Computed values

At the r2SCAN level, tetragonal Ba₂HFI₂ (#115) (remark: doubtful) shows a hole conductivity effective mass (directional harmonic mean) of 1.692 m0.